Calculated properties

PBE predicts that Sr2TiSnO6 (I4/m) has a V/N of 13.0 Å³/atom.
r2SCAN predicts that In₃AlN₄ (Cm) ((001) in-plane biaxial strain of +0.75%) has an average electron effective mass of 0.10 m0.
GFN1-xTB (tight binding) predicts that In₂GaAl₂P₅ (Cm) ((010) in-plane biaxial strain of -1%) has a V/N of 23.0 Å³/atom.
LDA gives Ru₂AsTe (Pmm2) a density of electronic states g(E) within roughly 0.2 eV on either side of the Fermi level of 0.491 states/eV per atom and a mean Fermi speed of 3.683 10⁵ m/s.
PBE gives LiLaVO4 (P4/nmm) (spins ferromagnetic) a lattice parameter a of 3.797 Å, a lattice constant c of 11.69 Å, a crystallographic density Dx of 5.141 g/cm³ and a ⟨dNN⟩ of 2.027 Å.
vdW-DF-cx predicts that KPbCl3 (Pm-3m) has a lowest Γ-point phonon frequency excluding acoustic modes (imaginary reported as negative) of -64.51 cm-1.
HSE06 gives SiGe₃ (Cmcm) a calculated smallest direct gap of 0.763 eV.
Experiment gives HfO2 (phase not stated) a band gap of 5.6 eV (approximate, gate dielectric). HSE06@PBE predicts that t-hafnia ((001) in-plane biaxial strain of -2%) has a calculated energy gap of 6.50 eV.
r2SCAN predicts that CoZnO2 (Cm) (-2.25% biaxial strain in the (001) plane) (remark: doubtful: the gap is so narrow that the bands may be crossed or inverted) has a calculated energy gap of 0.11 eV.
PBEsol predicts that Ga₃AlPAs₃ (R3m) has a calculated smallest direct gap of 0.921 eV.
PBEsol predicts that RbKTiCl₆ (F4̄3m) has a V/N of 26.2 Å³/atom.
r2SCAN gives SnPTe₃ (P2₁/c) a harmonic mean of the directional hole effective masses of 1.157 m0.
LDA gives WMoGe₂Si₂ (Amm2) ((001) in-plane biaxial strain of +1%) a calculated energy gap of 0.00 eV.
PBEsol predicts that K2InGaSe4 (I-42m) has a crystallographic density Dx of 4.520 g/cm³, a ⟨dNN⟩ of 2.699 Å, a lattice parameter a of 7.967 Å, a lattice constant c of 6.698 Å and a ⟨dNN⟩ (K site, 10-fold coordination) of 3.394 Å.
Experimentally, ZrO2 (tetragonal, P42/nmc) has a smallest direct gap of 5.87 eV (film, nanostructure, 5 nm layers in Al2O3 nanolaminate, Al2O3 absorption subtracted, optical transmission and reflection). PBE0@PBE gives ZrO2 (P42/nmc) a calculated smallest direct gap of 6.871 eV.
PBEsol predicts that Re₃Mn₃In₂C₂ (P4mm) ((110) in-plane biaxial strain of +0.5%) (remark: not the ground state) has a lattice strain perpendicular to the (110) planes of -0.477 %.
SevenNet-0 (machine-learned potential) gives Fe13Ge3 (Pm-3m) a V/N of 11.8 Å³/atom.
GFN1-xTB (tight binding) predicts that Sn₅Si₃ (P3m1) has an elastic stiffness constant C44 of 14.03 GPa, a Poisson's ratio (Voigt–Reuss–Hill average) of 0.377, a Vickers hardness HV from an empirical formula of 2.597 GPa, a longitudinal sound velocity vl (polycrystalline) of 4.252 km/s, a vt (polycrystal) of 1.890 km/s and an elastic-constant Debye temperature TD of 206.2 K.
rev-vdW-DF2 predicts that Sn₃PbGe₄Si₄ (Cm) (uniaxially strained by +1% along [010]) has a density of electronic states g(E) within roughly 0.4 eV on either side of the Fermi level of 0.066 states/eV per atom.
LDA gives VMoN₂ (P4/mmm) (under 9 GPa pressure) a calculated energy gap of 0.00 eV.
PBEsol predicts that akimotoite (MgSiO3) (R-3) (at 2.5 GPa) has an average electron effective mass of 0.40 m0.
rVV10 predicts that ZrSnSe4 (C2/m) (+2% uniaxial strain along [001]) has a density of electronic states g(E) within roughly 0.2 eV on either side of the Fermi level of 0.254 states/eV per atom.
r2SCAN gives CaCoCr₃O₈ (R3̄m) a magnetization M of 0.54 μB per atom.
PBEsol gives HfSi₄C₅ (P3m1) a lattice parameter a of 3.152 Å, a lattice constant c of 13.19 Å, a crystallographic density Dx of 5.134 g/cm³ and a ⟨dNN⟩ of 1.916 Å.
r2SCAN gives HZO (P4̄m2) (remark: doubtful: it includes the strain energy of another functional's geometry) an E_form of -3.74 eV/atom.
PBE gives MnVO₄ (Pmn2₁) a V/N of 10.6 Å³/atom.
PBEsol gives InGaAl₂N₄ (Pm) (+1.5% [100] uniaxial strain, lateral dimensions fixed) a static εr of 10.3.
PBE+D3(BJ) gives Hf₂ZrSnTe₈ (P2/m) an E_form of -0.63 eV/atom.
GFN1-xTB (tight binding) predicts that InGaPAs (P3m1) ((0001) in-plane biaxial strain of -1.6%) has a lowest Γ-point phonon frequency excluding acoustic modes (imaginary reported as negative) of 35.88 cm-1.
In experiments on unstrained AlP (zincblende, F-43m), the band gap is 2.42 eV (300 K, indirect). B3LYP gives zincblende aluminium phosphide (+1.6% [110] uniaxial strain, lateral dimensions fixed) a calculated energy gap of 2.90 eV.
AM05 gives W₂Mn₃Si (P6₃/mmc) (uniaxially strained by -2.4% along [0001]) a density of electronic states g(E) within roughly 0.4 eV on either side of the Fermi level of 1.111 states/eV per atom, a DOS spin polarization near EF of 25.06 % and a maximum local spin moment of 1.115 μB.
r2SCAN gives Sc₅AlN₆ (C2/m) a calculated smallest direct gap of 1.115 eV.